Relaxed structures from a DFT study of interstitial O at the perfect basal screw dislocation in GaN (P63mc)

They can include metastable forms and reference structures, such as a clean host or a free molecule. Learned potentials proposed many of the starting structures, and made any amorphous part.

The defect in the dipole's cell (Ga288N288O, charge +2, net moment 0.1 μB), relaxed in r2SCAN with forces of up to 0.13 eV/Å left:
577
Lattice="16.6421 -15.5336 1.5917 16.5744 15.5336 -1.592 0 0 12.7345" pbc="T T T"
Ga 10.363 8.075 -0.652
N 23.267 7.444 -0.647
Ga 23.273 5.489 -0.538
N 12.205 7.446 -0.492
Ga 21.429 8.093 -0.491
N 21.432 10.046 -0.485
Ga 12.216 10.649 -0.519
N 21.433 4.87 -0.372
Ga 12.217 5.497 -0.424
N 17.736 7.455 -0.399
Ga 15.897 8.088 -0.403
N 15.898 10.038 -0.418
Ga 17.737 10.678 -0.4
N 15.905 4.861 -0.31
Ga 17.741 5.506 -0.308
N 17.732 12.629 -0.331
Ga 15.894 13.262 -0.32
N 12.201 2.261 -0.18
Ga 21.412 2.918 -0.196
N 17.726 2.271 -0.112
Ga 15.895 2.913 -0.134
N 15.926 -0.318 0.146
Ga 17.756 0.324 0.125
N 21.445 -0.33 0.206
Ga 12.235 0.316 0.191
N 3.86 2.272 0.203
Ga 29.793 2.911 0.163
N 17.767 -2.904 0.326
Ga 15.929 -2.269 0.308
Ga 23.257 0.325 0.273
N 26.016 2.229 0.293
N 12.242 -2.914 0.403
Ga 21.454 -2.282 0.405
N 10.424 -0.322 0.386
Ga 12.243 -4.863 0.508
Ga 10.409 -2.269 0.549
Ga 7.601 2.899 0.55
Ga 23.301 -4.874 0.625
N 23.288 -2.923 0.579
N 7.612 4.847 0.601
N 10.403 -5.493 0.68
Ga 26.046 5.486 0.686
N 27.011 -5.507 0.895
Ga 27.033 -2.34 0.944
N 9.429 7.437 0.929
Ga 24.199 8.086 0.92
Ga 6.696 -4.845 0.959
N 6.687 -2.89 0.976
N 27.078 -0.399 1
N 24.228 4.837 1.045
Ga 9.44 5.485 0.953
Ga 24.238 2.879 1.141
N 20.499 7.457 1.113
Ga 13.135 8.077 1.109
N 13.138 10.023 1.082
Ga 20.501 10.678 1.122
N 28.867 -2.939 1.155
Ga 4.848 -2.271 1.178
N 9.389 2.244 1.241
N 13.146 4.857 1.193
Ga 20.502 5.509 1.219
N 14.974 7.448 1.188
Ga 18.66 8.093 1.186
N 18.661 10.043 1.184
Ga 14.975 10.67 1.175
Ga 6.639 0.347 1.318
Ga 28.871 0.284 1.336
N 18.666 4.866 1.29
Ga 14.982 5.5 1.268
N 14.973 12.62 1.255
Ga 18.655 13.265 1.27
N 4.833 -0.32 1.387
N 32.532 -0.321 1.43
N 20.48 2.266 1.429
Ga 13.136 2.911 1.401
Ga 1.145 0.325 1.468
N 14.967 2.269 1.471
Ga 18.654 2.916 1.458
N 15.032 -13.27 1.706
Ga 18.679 -12.615 1.747
N 18.686 -0.319 1.739
Ga 14.998 0.32 1.722
N 28.884 2.23 1.738
Ga 27.116 2.905 1.746
N 13.173 -0.322 1.797
Ga 20.514 0.327 1.758
Ga 4.791 2.922 1.834
N 18.698 -10.665 1.911
Ga 15.022 -10.028 1.928
N 15.006 -2.908 1.915
Ga 18.691 -2.27 1.909
N 13.186 -10.679 2.005
Ga 20.534 -10.027 1.993
N 15.009 -8.079 2.002
Ga 18.694 -7.441 2.008
N 18.696 -5.491 2.001
Ga 15.009 -4.859 2.004
N 20.529 -2.908 2.001
Ga 13.169 -2.273 1.968
N 24.251 -0.373 1.975
Ga 9.436 0.316 1.97
N 6.589 2.241 2.019
N 20.533 -8.079 2.087
Ga 13.169 -7.447 2.081
N 13.17 -5.498 2.094
Ga 20.536 -4.862 2.065
N 24.235 -5.507 2.243
N 9.46 -2.904 2.181
Ga 24.213 -2.317 2.184
N 26.997 4.784 2.235
Ga 6.661 5.483 2.183
N 9.465 -8.099 2.274
Ga 24.231 -7.461 2.283
Ga 9.468 -4.856 2.283
N 7.632 -5.493 2.528
Ga 26.074 -4.877 2.473
N 26.065 -2.921 2.519
N 23.266 7.441 2.531
Ga 10.362 8.077 2.534
Ga 7.635 -2.257 2.558
Ga 26.075 0.032 2.555
N 10.387 4.846 2.586
Ga 23.268 5.487 2.64
N 12.204 7.447 2.695
Ga 21.429 8.091 2.69
N 21.433 10.044 2.698
Ga 12.211 10.652 2.667
N 3.918 -2.903 2.769
Ga 29.777 -2.285 2.783
N 7.681 -0.311 2.762
Ga 10.377 2.905 2.829
N 21.429 4.867 2.81
Ga 12.218 5.497 2.761
N 17.736 7.454 2.783
Ga 15.897 8.089 2.781
N 15.896 10.038 2.768
Ga 17.736 10.678 2.783
N 29.778 -0.331 2.936
N 23.234 2.25 2.87
N 15.904 4.861 2.874
Ga 17.741 5.506 2.873
N 17.73 12.629 2.853
Ga 15.892 13.263 2.864
N 2.073 -0.318 3.035
Ga 3.897 0.336 3.026
Ga 31.602 0.318 3.038
O 26.036 1.914 2.97
N 12.202 2.26 3.003
Ga 15.895 2.913 3.048
Ga 21.414 2.915 2.982
N 17.726 2.271 3.067
N 17.757 -13.263 3.317
Ga 15.928 -12.621 3.329
N 15.927 -0.318 3.329
Ga 17.758 0.324 3.307
N 21.452 -0.322 3.389
Ga 12.236 0.315 3.374
N 3.859 2.272 3.387
Ga 29.735 2.914 3.393
N 15.939 -10.672 3.506
Ga 17.776 -10.027 3.509
N 17.768 -2.904 3.509
Ga 15.93 -2.269 3.49
Ga 23.276 0.334 3.462
N 21.462 -10.662 3.586
Ga 12.256 -10.039 3.629
N 17.771 -8.077 3.593
Ga 15.933 -7.442 3.592
N 15.933 -5.492 3.596
Ga 17.772 -4.855 3.585
N 12.242 -2.916 3.585
Ga 21.457 -2.274 3.592
N 10.425 -0.323 3.569
N 12.236 -8.092 3.68
Ga 21.461 -7.451 3.693
N 21.463 -5.499 3.671
Ga 12.24 -4.864 3.689
Ga 10.409 -2.269 3.731
Ga 7.602 2.9 3.734
Ga 23.301 -4.869 3.819
N 23.29 -2.917 3.782
N 7.612 4.848 3.785
N 23.3 -8.098 3.856
Ga 10.395 -7.455 3.85
N 10.402 -5.502 3.861
Ga 26.035 5.455 3.882
N 27.007 -5.504 4.085
Ga 6.697 -4.85 4.14
Ga 9.44 5.486 4.137
N 9.429 7.438 4.114
Ga 24.2 8.082 4.1
N 6.688 -2.894 4.159
Ga 27.021 -2.323 4.168
N 27.028 -0.397 4.205
N 24.192 4.865 4.24
N 28.856 -2.938 4.345
N 20.498 7.459 4.295
Ga 13.133 8.084 4.295
N 13.133 10.032 4.271
Ga 20.5 10.681 4.303
Ga 4.85 -2.272 4.36
N 25.778 2.117 4.39
N 9.39 2.244 4.424
N 13.146 4.857 4.377
Ga 20.498 5.51 4.4
N 14.972 7.451 4.372
Ga 18.659 8.094 4.368
N 18.66 10.044 4.367
Ga 14.971 10.674 4.359
N 14.966 12.626 4.439
Ga 6.639 0.347 4.501
Ga 28.809 0.31 4.529
Ga 24.039 2.931 4.479
N 18.662 4.868 4.473
Ga 14.981 5.502 4.451
Ga 18.654 13.266 4.452
N 4.834 -0.321 4.57
N 32.531 -0.32 4.612
N 20.474 2.274 4.615
Ga 13.136 2.911 4.584
Ga 18.648 2.918 4.638
Ga 1.144 0.326 4.65
N 14.968 2.269 4.654
N 14.992 -13.265 4.906
Ga 18.679 -12.614 4.93
N 18.687 -0.316 4.923
Ga 14.999 0.32 4.904
Ga 20.518 0.333 4.94
N 13.173 -0.322 4.979
N 28.779 2.273 4.976
Ga 4.792 2.923 5.017
N 18.698 -10.664 5.094
Ga 15.018 -10.03 5.111
N 15.007 -2.906 5.097
Ga 13.169 -2.273 5.15
Ga 18.692 -2.268 5.093
N 13.179 -10.674 5.197
Ga 20.534 -10.025 5.177
N 15.008 -8.079 5.184
Ga 18.694 -7.44 5.191
N 18.696 -5.49 5.184
Ga 15.009 -4.857 5.186
Ga 20.537 -4.858 5.248
N 20.529 -2.905 5.185
N 24.223 -0.327 5.172
Ga 9.437 0.316 5.153
N 6.59 2.24 5.202
N 20.533 -8.077 5.272
Ga 13.171 -7.439 5.259
N 13.171 -5.493 5.273
N 24.236 -5.504 5.432
N 9.46 -2.904 5.363
Ga 24.231 -2.265 5.38
Ga 6.661 5.485 5.366
N 9.463 -8.115 5.451
Ga 24.231 -7.457 5.469
Ga 9.468 -4.856 5.463
Ga 27.039 3.033 5.452
N 27.01 4.941 5.466
N 7.633 -5.495 5.711
Ga 26.071 -4.866 5.664
N 26.055 -2.916 5.721
Ga 7.635 -2.257 5.739
Ga 25.989 0.431 5.677
N 23.261 7.467 5.721
Ga 10.363 8.081 5.718
N 10.387 4.846 5.769
Ga 23.252 5.525 5.837
Ga 12.199 10.68 5.847
N 7.683 -0.311 5.944
Ga 12.217 5.498 5.944
N 12.202 7.447 5.878
Ga 21.421 8.101 5.873
N 15.896 10.042 5.95
N 21.43 10.051 5.882
N 3.918 -2.901 5.951
Ga 29.771 -2.269 5.962
Ga 10.377 2.905 6.013
N 21.417 4.88 6
N 17.735 7.457 5.967
Ga 15.896 8.092 5.963
Ga 17.735 10.68 5.965
N 17.73 12.631 6.035
Ga 15.892 13.266 6.045
N 29.766 -0.314 6.107
N 23.142 2.259 6.113
N 15.903 4.863 6.058
Ga 17.739 5.508 6.057
N 2.073 -0.317 6.217
Ga 3.898 0.336 6.208
Ga 31.596 0.32 6.216
N 12.203 2.26 6.186
Ga 15.892 2.915 6.231
Ga 21.354 2.932 6.201
N 17.723 2.274 6.252
N 17.756 -13.261 6.498
Ga 15.928 -12.617 6.507
N 15.926 -0.317 6.512
Ga 17.757 0.326 6.49
N 21.437 -0.321 6.584
Ga 12.236 0.316 6.556
N 3.861 2.272 6.568
Ga 29.764 2.924 6.573
N 15.939 -10.668 6.688
Ga 17.776 -10.025 6.692
N 17.767 -2.903 6.692
Ga 15.929 -2.267 6.673
Ga 23.252 0.342 6.672
N 21.463 -10.661 6.769
Ga 12.273 -9.996 6.817
N 17.771 -8.076 6.776
Ga 15.933 -7.439 6.775
N 15.933 -5.489 6.779
Ga 17.772 -4.854 6.767
N 12.243 -2.915 6.768
Ga 21.454 -2.271 6.778
N 10.425 -0.322 6.752
N 12.247 -8.058 6.863
Ga 21.463 -7.446 6.876
N 21.467 -5.493 6.855
Ga 12.241 -4.864 6.872
Ga 10.409 -2.269 6.914
Ga 7.603 2.899 6.916
N 23.301 -8.095 7.041
Ga 10.394 -7.452 7.027
N 10.401 -5.497 7.042
Ga 23.304 -4.853 7.002
N 23.293 -2.897 6.968
N 25.967 2.351 6.967
N 7.613 4.847 6.967
Ga 26.03 5.535 7.089
N 27.008 -5.501 7.267
Ga 6.696 -4.846 7.321
N 6.688 -2.891 7.34
Ga 26.995 -2.221 7.325
Ga 9.44 5.486 7.319
N 9.428 7.438 7.295
Ga 24.191 8.108 7.292
N 26.993 -0.256 7.377
N 24.202 4.895 7.419
N 13.131 10.041 7.443
N 28.83 -2.899 7.522
Ga 4.849 -2.271 7.543
N 20.496 7.467 7.482
Ga 13.132 8.09 7.474
Ga 14.971 10.677 7.54
Ga 20.499 10.683 7.488
N 9.391 2.244 7.607
Ga 24.189 2.938 7.557
N 13.146 4.857 7.56
Ga 14.98 5.504 7.634
Ga 20.493 5.521 7.591
N 14.971 7.454 7.554
Ga 18.656 8.097 7.553
N 18.66 10.047 7.55
N 14.966 12.628 7.619
Ga 18.655 13.267 7.635
Ga 6.64 0.347 7.684
Ga 28.813 0.339 7.706
N 18.658 4.871 7.659
N 4.835 -0.32 7.753
N 32.53 -0.317 7.79
Ga 1.144 0.326 7.831
N 14.967 2.27 7.838
N 20.446 2.274 7.818
Ga 13.136 2.912 7.768
Ga 18.629 2.922 7.832
N 15.006 -13.265 8.085
Ga 18.681 -12.613 8.111
N 18.678 -0.318 8.109
Ga 14.998 0.321 8.087
Ga 20.502 0.334 8.13
N 13.172 -0.321 8.163
N 28.809 2.284 8.15
Ga 4.793 2.923 8.199
N 18.699 -10.663 8.276
Ga 15.025 -10.023 8.297
N 15.007 -2.904 8.281
Ga 13.169 -2.272 8.333
Ga 18.688 -2.269 8.277
Ga 9.437 0.315 8.336
N 13.188 -10.662 8.378
Ga 20.535 -10.024 8.359
N 15.011 -8.073 8.369
Ga 13.174 -7.43 8.448
Ga 18.694 -7.439 8.374
N 18.696 -5.489 8.367
Ga 15.011 -4.854 8.37
Ga 20.536 -4.857 8.431
N 20.526 -2.905 8.37
N 24.265 -0.298 8.368
N 6.591 2.241 8.384
Ga 26.996 2.977 8.449
N 20.533 -8.075 8.453
N 13.172 -5.484 8.46
N 9.461 -2.901 8.546
Ga 6.661 5.484 8.547
N 9.456 -8.057 8.647
N 24.242 -5.495 8.612
Ga 9.469 -4.853 8.647
Ga 24.237 -2.252 8.563
N 27.005 4.911 8.632
Ga 24.234 -7.451 8.65
Ga 26.077 -4.846 8.837
N 7.629 -5.476 8.898
N 26.07 -2.886 8.891
Ga 7.634 -2.256 8.922
N 23.261 7.463 8.907
Ga 10.363 8.08 8.896
Ga 26.042 0.357 9.015
N 10.387 4.846 8.952
Ga 23.259 5.514 9.019
Ga 12.206 10.67 9.03
N 3.919 -2.899 9.135
Ga 29.769 -2.265 9.138
N 7.682 -0.31 9.129
Ga 12.217 5.499 9.126
N 12.203 7.449 9.058
Ga 15.896 8.091 9.146
Ga 21.423 8.102 9.06
N 15.897 10.041 9.13
N 21.43 10.052 9.067
Ga 17.736 10.68 9.149
N 23.193 2.257 9.224
Ga 10.377 2.905 9.196
N 15.902 4.863 9.241
N 21.424 4.879 9.181
Ga 17.738 5.51 9.244
N 17.735 7.458 9.152
N 17.733 12.63 9.218
Ga 15.895 13.263 9.226
N 29.771 -0.313 9.282
N 2.075 -0.316 9.398
Ga 3.899 0.337 9.391
Ga 31.602 0.321 9.396
N 12.202 2.26 9.37
N 17.716 2.273 9.444
Ga 15.888 2.915 9.419
Ga 21.393 2.928 9.361
N 17.762 -13.261 9.68
Ga 15.936 -12.615 9.69
N 15.923 -0.317 9.698
Ga 12.236 0.315 9.741
Ga 17.752 0.326 9.677
Ga 29.767 2.923 9.74
N 21.443 -0.321 9.763
Ga 23.254 0.348 9.843
N 3.864 2.272 9.751
N 15.944 -10.667 9.872
Ga 17.779 -10.024 9.875
N 17.765 -2.903 9.876
Ga 15.928 -2.268 9.858
N 10.425 -0.321 9.937
N 21.463 -10.661 9.951
Ga 12.265 -10.007 9.999
N 12.243 -8.062 10.047
N 17.773 -8.075 9.96
Ga 15.935 -7.438 9.96
N 15.933 -5.488 9.963
N 21.467 -5.494 10.037
Ga 17.772 -4.854 9.951
N 12.243 -2.91 9.953
Ga 21.456 -2.274 9.959
N 25.987 2.254 9.969
Ga 21.463 -7.447 10.058
Ga 12.244 -4.857 10.059
N 23.296 -2.899 10.144
Ga 10.409 -2.268 10.098
Ga 7.602 2.899 10.1
N 23.301 -8.097 10.22
Ga 10.4 -7.431 10.219
N 10.404 -5.482 10.23
Ga 23.305 -4.856 10.181
N 7.612 4.848 10.15
Ga 26.045 5.523 10.251
N 27.01 -5.501 10.441
Ga 6.694 -4.839 10.509
N 6.686 -2.886 10.526
Ga 27.014 -2.265 10.521
Ga 9.44 5.485 10.503
N 9.43 7.437 10.477
Ga 24.195 8.101 10.476
N 27.032 -0.316 10.612
N 24.221 4.865 10.594
N 13.137 10.03 10.625
N 28.848 -2.914 10.706
Ga 4.848 -2.269 10.728
Ga 24.217 2.91 10.689
N 13.145 4.857 10.743
N 14.973 7.451 10.738
N 20.498 7.462 10.666
Ga 13.134 8.082 10.656
Ga 18.658 8.095 10.738
N 18.66 10.045 10.735
Ga 14.976 10.671 10.724
Ga 20.5 10.682 10.674
N 9.389 2.244 10.791
N 18.664 4.869 10.842
Ga 14.981 5.502 10.819
Ga 20.499 5.514 10.774
N 14.978 12.62 10.802
Ga 18.654 13.266 10.82
N 4.833 -0.318 10.937
Ga 6.639 0.347 10.868
Ga 28.844 0.316 10.894
N 32.537 -0.32 10.969
Ga 1.15 0.326 11.013
N 14.965 2.269 11.025
N 20.471 2.272 10.987
Ga 13.134 2.912 10.953
Ga 18.646 2.919 11.011
N 15.014 -13.264 11.264
Ga 18.685 -12.613 11.293
N 13.171 -0.321 11.348
N 18.682 -0.318 11.291
Ga 14.997 0.321 11.273
Ga 20.507 0.332 11.311
N 28.829 2.262 11.311
Ga 4.791 2.922 11.384
N 18.7 -10.663 11.46
Ga 15.026 -10.024 11.479
Ga 20.536 -10.025 11.542
N 15.006 -2.906 11.466
N 20.525 -2.908 11.549
Ga 13.169 -2.271 11.519
Ga 18.689 -2.27 11.459
N 24.28 -0.318 11.54
Ga 9.437 0.316 11.521
Ga 27.009 2.927 11.491
N 13.192 -10.666 11.558
N 15.011 -8.075 11.552
N 20.534 -8.077 11.636
Ga 13.173 -7.436 11.632
Ga 18.695 -7.441 11.558
N 13.172 -5.489 11.645
N 18.695 -5.49 11.551
Ga 15.01 -4.856 11.555
Ga 20.535 -4.861 11.614
N 6.589 2.241 11.569
N 9.459 -2.899 11.732
Ga 24.241 -2.271 11.741
Ga 6.661 5.482 11.733
N 9.46 -8.067 11.827
Ga 24.231 -7.462 11.831
N 24.237 -5.509 11.79
Ga 9.468 -4.851 11.834
N 27.008 4.863 11.785
Ga 26.073 -4.876 12.017
N 7.63 -5.48 12.081
N 26.065 -2.927 12.067
Ga 7.634 -2.255 12.109
N 10.386 4.846 12.136
Ga 26.057 0.319 12.205
N 3.918 -2.9 12.32
Ga 29.785 -2.281 12.323
N 7.681 -0.309 12.313
N 23.214 2.237 12.397
Ga 10.376 2.905 12.38
N 29.798 -0.331 12.466
N 2.072 -0.317 12.584
Ga 3.897 0.336 12.577
Ga 31.62 0.316 12.579
N 17.768 -13.262 12.862
Ga 15.945 -12.616 12.868
N 15.944 -10.668 13.055
N 21.462 -10.662 13.136
Ga 17.779 -10.025 13.06
N 17.773 -8.076 13.144
Ga 15.934 -7.44 13.144
N 15.933 -5.491 13.148
Ga 17.772 -4.856 13.136
Ga 12.263 -10.023 13.175
N 12.242 -8.076 13.23
Ga 21.461 -7.452 13.243
N 21.462 -5.501 13.221
N 23.3 -8.099 13.405
Ga 10.4 -7.444 13.402
